{"formula": "aqueous half-reaction [Fe(OH)4]⁻ + e⁻ ⇌ [Fe(OH)4]²⁻", "xc": "PBE0-D3(BJ)/SMD//B3LYP-D4 with no outer waters and a literature proton hydration energy", "remark": "the same calculation in ωB97M-V/SMD missed its lab check; the method's mean absolute error on like measurements is 0.38 V", "standard reduction potential vs. SHE [V]": -1.19}
{"formula": "reactant-side complex on the gas-phase potential energy surface for MoOCl₄ + Si(O)(OSiH₃)₂ → MoO(OSiCl(OSiH₃)₂)Cl₃", "case": "singlet; second reactant: a molecular model of a silanone, which is an Si=O; surface modeled: silica", "xc": "PW6B95-D3(BJ)//ωB97X-D3(BJ)", "remark": "not checked against measurements", "H_rel (298 K, separated reactants as zero) [kJ mol⁻¹]": -74.5}
{"formula": "the aqueous equilibrium [Ru(H2O)6]³⁺ + C3H3N2⁻ ⇌ [Ru(C3H4N2)(OH)(H2O)4]²⁺ + H2O", "case": "ligand, in any protonation state: imidazole", "xc": "PBE0-D3(BJ)/SMD//B3LYP-D4 with 12 explicit outer waters", "remark": "the same calculation in ωB97M-V/SMD missed its lab check; the method's mean absolute error on like measurements is 2.2 log units", "log K for binding at 25 °C": 26.1}
{"formula": "vacancy-compensated Zn-doped Pca2₁ ZrO₂, Zn on 3.12% of cation sites and vacancies on 1.56% of O sites", "case": "coherently strained (001) film, 0% biaxial, disorder represented by one Zr₃₁ZnO₆₃ quasirandom cell, single ferroelectric domain, 1-axis long, 3-axis parallel to the fluorite-referenced polarization", "xc": "DFT (r2SCAN)", "remark": "not checked against measurements", "stiffness coefficient C11 [GPa]": 331, "stiffness coefficient C22 [GPa]": 370, "stiffness coefficient C33 [GPa]": 374, "stiffness coefficient C23 [GPa]": 124, "stiffness coefficient C13 [GPa]": 100, "stiffness coefficient C12 [GPa]": 126}
{"formula": "adsorbed Ir monomer on the p(2×2) buckled-dimer phase of clean Ge(100)", "case": "incl. any reaction with the surface", "xc": "r2SCAN+rVV10", "remark": "this method missed its lab check; it reacts with the surface, and a lower structure may well be missing", "binding energy relative to the free atom (positive = bound) [eV]": 5.68}
{"formula": "[Ca(NH₂OH)(H₂O)₇]²⁺(aq)", "case": "square antiprismatic, singlet, ligand bound by 1 O on N, protonated at amine N; ligand, in any protonation state: hydroxylamine", "xc": "ωB97M-V/SMD//B3LYP-D4 with no outer waters", "Wiberg bond order from Ca to the ligand's O on N": 0.06, "lowest Ca–O(H2O) WBI": 0.04, "Ca–H₂O Wiberg bond order (highest value)": 0.06}
{"formula": "beta-silicon nitride", "sg": "P6₃/m, no. 176", "case": "vacancy on the silicon sublattice, charge -2, on the N site with 3 Si at 1.73 Å, atom: Si with 4 N at 1.62 to 1.77 Å, 2.9 Å from the defect", "xc": "HSE06 ΔSCF on r2SCAN geometries", "remark": "such values missed their lab check; the frozen core may make Si's shifts 10 to 20% too large", "Si 2p core-level shift relative to the perfect crystal [eV]": -1.96}
{"formula": "gas-phase reaction BMe2(OtBu) → BMe2 + OtBu", "xc": "CCSD(T)//PBE0-D3(BJ)", "remark": "not checked against measurements", "enthalpy of bond dissociation at 298 K [kJ mol⁻¹]": 568.4}
{"formula": "amorphous mixed oxide of indium, gallium and zinc in the atomic proportions 4:2:3", "case": "Ga atom (bonded to 4 O; 3.70 Å from the defect) at an O vacancy (charge +2; the missing O was bonded to 1 Ga and 2 Zn; nearest metals Zn at 2.0 Å, Ga at 2.1 Å, Zn at 2.3 Å, In at 3.5 Å and Ga at 3.6 Å)", "xc": "DFT (r2SCAN)", "remark": "such values missed their lab check; a learned potential made the glass", "⁷¹Ga NMR quadrupolar coupling parameter C_Q [MHz]": -15.9, "electric field gradient asymmetry parameter": 0.81}
{"formula": "Cu₄CaP₂", "sg": "P4₂/mnm, no. 136", "case": "r2SCAN-optimized geometry", "xc": "LAK + Boltzmann transport with a constant relaxation time", "remark": "the same calculation in r2SCAN missed its lab check on Hall coefficients for a constant mean free path; so anisotropic that a polycrystal's value can lie far from the mean", "initial slope dρ_H/dB of the ordinary Hall resistivity for B ∥ a at 295 K (negative if electron-like) [×10⁻¹⁰ m³/C]": 4.44, "low-field ordinary Hall coefficient R_H at 295 K for B ∥ c [×10⁻¹⁰ m³/C]": -21.1, "orientation-averaged normal Hall coefficient at 295 K (low field, negative for n-type conduction) [×10⁻¹⁰ m³/C]": -4.07}
{"formula": "breakup of surface-bound CH₃CC into surface-bound CH₂CC and H fragments on (021)-oriented, Si-terminated C49 TiSi₂ (crystal axes chosen so that a < c < b)", "xc": "harmonic transition-state theory on RPBE//rev-vdW-DF2", "log10 of the rate constant of the forward reaction in s⁻¹ at 200 °C": -0.1, "log10 of the rate constant of the forward reaction in s⁻¹ at 300 °C": 2.1, "log10 of the rate constant of the forward reaction in s⁻¹ at 400 °C": 3.7, "base-10 logarithm of the per-site reverse rate constant in s⁻¹ at 300 °C and unit coverages": 4.3}
{"formula": "zinc blende indium phosphide", "case": "ruthenium replacing indium, defect charge +1, concentration 1e20 cm⁻³, carrier-phonon scattering not included", "xc": "PBEsol (partly with r2SCAN force constants) + T-matrix and Boltzmann transport", "remark": "the same calculation in r2SCAN missed its lab check on dopants that give free carriers; the defect's scattering is probably a little low; from a small supercell, whose images affect the defect strongly", "average inverse relaxation time for phonon-defect scattering at 0.5 THz (force-constant change ΔK only) [ns⁻¹]": 0.017, "average inverse relaxation time for phonon-defect scattering at 1 THz (force-constant change ΔK only) [ns⁻¹]": 0.70, "average inverse relaxation time for phonon-defect scattering at 1.5 THz (force-constant change ΔK only) [ns⁻¹]": 15, "average inverse relaxation time for phonon-defect scattering at 2 THz (force-constant change ΔK only) [ns⁻¹]": 51, "average inverse relaxation time for phonon-defect scattering at 3 THz (force-constant change ΔK only) [ns⁻¹]": 7.4}
{"formula": "Si-O bond breaking by HF(aq) plus H₃O⁺(aq) in SiO₂ modeled as a Si(OH)₃-OSi(OH)₃ cluster", "case": "microsolvated by 3 additional H2O, c(preassociated etchant) = 1 mol/L, associative path", "xc": "PBE0-D3(BJ)/SMD//B3LYP-D4", "remark": "this method missed its lab check; in ωB97M-V/SMD it lies below a neighboring minimum, so is no barrier from that side", "ΔG(isolated reactants → Si–O cleavage TS4) at 25 °C [kJ mol⁻¹]": 38.1}
{"formula": "amorphous InGaZnO₄", "case": "O atom (bonded to 2 Ga and 1 Zn; 2.23 Å from the defect) at interstitial H (charge -1; as a hydroxyl; nearest metals Zn at 2.3 Å, Zn at 2.5 Å, Zn at 2.6 Å, In at 2.7 Å and Ga at 3.3 Å)", "xc": "HSE06 on r2SCAN geometries", "remark": "such values missed their lab check; a learned potential made the glass; it may ionize in a larger cell; metals trap two of the electrons, and in HSE06 such forms are almost never as stable as charge +1", "C_Q(¹⁷O) [MHz]": 4.64}
{"formula": "amorphous In-Ga oxide (In:Ga = 2:1)", "case": "In atom (neighbours O at 2.15, 2.17, 2.21, 2.30, 2.42, 2.46 and 2.58 Å; nearest metal In at 3.08 Å; 4.04 Å from the defect) at an O vacancy (charge +1; the missing O was bonded to 4 In; nearest metals In at 1.9 Å, In at 2.1 Å, In at 2.3 Å, In at 2.5 Å and Ga at 3.4 Å)", "xc": "DFT (r2SCAN)", "remark": "a learned potential made the glass; it may ionize in a larger cell; this form is never the stable one in HSE06", "local s spin magnetization inside the PAW sphere [electrons]": 0.006, "p-orbital spin population in the atom's PAW sphere [electrons]": 0.000, "d-orbital spin population in the atom's PAW sphere [electrons]": 0.000}
{"formula": "aqueous cleavage of the Si-Si bond of SiF-Si at a corner of a ten-atom cage cut from silicon and capped with H, as on a (111) face (a cluster model of silicon) by HF", "case": "3 additional explicit H₂O, etchant at 1 mol L⁻¹, associative reaction path", "xc": "LC-ωPBE-D3(BJ)/SMD//B3LYP-D4", "remark": "this method missed its lab check", "G_rel of the reactant complex (RC) at 25 °C, with the infinitely separated reactants set to zero [kJ mol⁻¹]": 27.3, "Gibbs activation energy ΔG‡ of TS1 measured from the separate reactants (2 H transfers with formation of the Si-F bond, 25 °C) [kJ mol⁻¹]": 61.0, "ΔG of the first intermediate (adduct) vs. separated reactants at 25 °C [kJ mol⁻¹]": 57.5, "relative free energy of the bond-cleaved second intermediate bearing a new group on its center (25 °C, sum of isolated reactants set to zero) [kJ mol⁻¹]": 110.7, "G_rel of the 3rd TS (H transfer, T = 25 °C, zero at separated reactants) [kJ mol⁻¹]": 124.0, "free energy of the product complex with respect to the isolated reactants at 25 °C [kJ mol⁻¹]": -32.4}